r2SCAN-D4/SMD//B3LYP-D4 run on Ge-Ge bond cleavage by F⁻ in the germanium cluster model Ge(OH)2F-GeH3 in water, with 3 extra explicit water molecules and 1 M etchant, via an associative route other than the lowest route identified (remark: this method missed its lab check; ωB97M-V's barriers for Ge and SiGe are far above those from measured etch rates) finished: Gibbs free energy barrier at 25 °C (largest rise from the reactants or any preceding minimum) = 129.3 kJ/mol
HSE06 on r2SCAN geometries run on amorphous indium gallium oxide with an atomic In:Ga ratio of 1:5, Ga atom (bonded to 5 O; 3.90 Å from the defect) at an O vacancy with one H 2.2 Å away (charge -1; as H on metal; the missing O was bonded to 3 Ga; the metals nearest to the vacant site are Ga at 1.5 Å, Ga at 1.6 Å, Ga at 2.2 Å, In at 3.2 Å and Ga at 3.4 Å) (remark: such values missed their lab check; a learned potential made the glass; metals trap two of the electrons, and in HSE06 such forms are almost never as stable as charge +1) finished: ⁷¹Ga quadrupolar coupling constant C_Q = -17.1 MHz
rev-vdW-DF2 on r2SCAN+rVV10 geometries run on CaMgSi2O6 (amorphous), reaction Mg-O + HF → Mg-F + H-O of one molecule with one Mg-O bond, at one 1.91 Å bond picked for a low product, with the attacked Mg bonded to 5 O, and the leaving O to 1 Si, 1 Mg and 1 Ca at angles of 98° and 123° to the bond (remark: the same calculation in r2SCAN+rVV10 missed its lab check on reaction energies; a learned potential made the glass; other bonds change too; the search is unsure in glasses with a metal; the molecule falls apart with no barrier; the attacked bond doesn't fully break) finished: reaction energy relative to the gas-phase molecule and the pristine glass (negative = exothermic) = -1.57 eV
r2SCAN molecular dynamics run on surface obtained by adding 6.3 HF units per nm² to clean Ge(100) with p(2×2) dimer buckling, recoil ejection of HF from the surface, single trajectory, 1.415 eV kick to the whole HF along the outward normal, not covalently bound, F topmost, 1.28 nm² surface cell at 0 K (remark: may be off, as the trajectory didn't conserve energy well) finished: Ek of HF normal to the surface (t = 136.3 fs) = 0.38 eV, Ek of HF normal to the surface (t = 163.3 fs) = 0.33 eV, Ek of HF normal to the surface (t = 191.8 fs) = 0.29 eV
B3LYP-D4/C-PCM with no outer waters run on [Rh(NH3)(H2O)5]3+ cation in aqueous media, singlet with an octahedral ligand arrangement finished: O–H bond length for the most positively charged H = 0.976 Å, zero-point vibrational energy = 448.9 kJ/mol, CN(Rh) = 6
LAK on r2SCAN geometries run on InGaZnO4 in the R3m structure with 11.1% P occupancy of the In positions (dopant density 1.4×10²¹ cm⁻³), periodically doped crystal, Ga and Zn segregated by layer, neutral dopants in a Cs configuration, cell held at the pristine r2SCAN size and shape, no spin-orbit interaction (remark: not checked against measurements; another form is close in energy, and other methods may prefer it; one dopant per cell can't show mixed charge states) finished: number of itinerant carriers in the host bands per dopant = 0.00
r2SCAN+rVV10 run on amorphous InGaZnO4 with 6.9 OH per nm², band of the bend of OH bonded to Ga (the lower in wavenumber of 2 such; one mode per cell) at the reacting site before the step O-H* + O-AlMe2* → (O)2AlMe* + CH4 (earlier: AlMe3 monomer binds at O-H and loses Me as CH4), 1.2 nm² cell (remark: such values missed their lab check in r2SCAN+rVV10; one small patch, and a learned potential made the glass; noisy force constants) finished: harmonic frequency ω = 855 1/cm, ω_harm (D in place of H) = 622 1/cm
r2SCAN+rVV10 run on P21/c monoclinic phase of HfO2 with Mg dopants on 3.12% of cation sites and Nb co-dopants on 6.25%, unstressed, disorder represented by a single Hf29Nb2MgO64 quasirandom cell (remark: not checked against measurements) finished: shortest edge length of the pseudo-cubic unit cell = 5.077 Å, pseudocubic lattice parameter bpc, with apc ≤ bpc ≤ cpc = 5.171 Å, longest edge of the pseudocubic cell = 5.253 Å
HSE06 ΔSCF on r2SCAN+rVV10 geometries run on a-SiO2 carrying 2.1 trimethylsilyloxy groups and 2.1 OH per square nanometre, C atom (in C4H13HfO4; bonded to 3 H and O; C-O 1.44 Å) of reacted Hf(OMe)4 (turned into C4H13HfO4 (with H from the slab, on O)), surface coverage 0.69 nm⁻² (remark: not checked against measurements; one small patch, and a learned potential made the glass; the surface is metastable, as it has a lower form; other products may be lower) finished: C 1s XPS chemical shift from C bound to 3 H and one O in gas-phase hafnium(IV) methoxide = -0.42 eV
r2SCAN run on rhombohedral TiBaO3, Fe_Ti finished: unpaired-electron count n_unp at a net charge of +3 = 5, unpaired-electron count n_unp at a net charge of +2 = 4, unpaired-electron count n_unp at a net charge of +1 = 3, unpaired-electron count n_unp at a net charge of -1 = 5, unpaired-electron count n_unp at a net charge of -2 = 4, μ_Fe in the PAW sphere at defect charge state q = +3 = 2.38 Bohr magnetons
r2SCAN ΔSCF on r2SCAN+rVV10 geometries run on HfO2(001) (monoclinic, fluorinated, bridging F: 7.6 nm⁻²), surface Hf atom (bonded to 4 O and 2 F, and to N of the adsorbate; 0.9 Å below the adsorbate-free surface's top heavy atom) beside intact adsorbed SiMe2(NMe2)2, surface coverage 0.95 nm⁻² (remark: its lab check passed, but had no case like this; one of several forms of this termination; the surface is metastable, as it has a lower form; less sure for a transition metal in a compound) finished: binding energy offset of the hafnium 4f7/2 photoemission peak from the substrate's own peak = 0.09 eV, initial-state component of the Hf 4f7/2 binding energy shift with respect to the substrate line = -0.04 eV, core-hole screening contribution to the Hf 4f7/2 BE shift relative to the substrate signal = 0.13 eV
r2SCAN+rVV10 with HSE06 band edges run on sphalerite-type CdTe, H_Te (remark: spin-orbit coupling matters here, and is left out; this method missed its lab check) finished: (-1/+1) charge transition level above the VBM = 1.21 eV, (-1/+1) charge transition level below the CBM = 0.36 eV
PW6B95-D3(BJ) on a saddle from the learned potential OrbMol-v2 run on gas-phase oxidative addition TaHCp2 + Si2H6 → TaH(SiH3)2Cp2 (remark: not checked against measurements; DFT didn't confirm this saddle; strong spin-orbit coupling is left out) finished: transition-state electronic energy relative to the separated reactants, triplet path = 78.7 kJ/mol
TASK run on an N dangling bond (backed by three Ga) with S in place of the N near the interface of SiO2 on the polar faces of Al0.25Ga0.75N, 1.1 Å into the Al0.25Ga0.75N from interface 2, the N face, (000-1), of Al0.25Ga0.75N against SiO2 (remark: one site in one model; shallow levels aren't counted; the defect moves or rebonds away from this site) finished: lowest-energy charge state with the Fermi level at the Al0.25Ga0.75N valence band edge = 2 e, most stable defect charge when the Fermi energy is at the bottom of the Al0.25Ga0.75N conduction band = 0.00 e
HSE06 run on V_O+H+F near the interface of amorphous SiO2 on amorphous InGaZnO4, a-InGaZnO4 side of interface 1, d = 3.3 Å (remark: one site in one model; includes a wider rearrangement of the stack; a lower structure may be missing; not checked against measurements) finished: passivation energy relative to H2 and F2 molecular reservoirs (negative = exothermic), EF at midgap of amorphous InGaZnO4 = -4.31 eV, energy of passivation by HF (exothermic if negative), Fermi level at gap centre of amorphous InGaZnO4 = -1.41 eV
HISS run on dangling bond on a Si atom bound to one other Si and two O atoms in the vicinity of the SiO2 interface on (110) Si0.75Ge0.25 pseudomorphic to Si, 1.4 Å into the amorphous SiO2 from interface 1, total charge 0, reaction: Si-H + NH3 → Si-NH2 + H2 (remark: one path at one site in one model; an end point may not be fully relaxed; more than one step, with one saddle converged; the path dips below its start; not checked against measurements) finished: energy barrier from the initial state to the transition state = 0.90 eV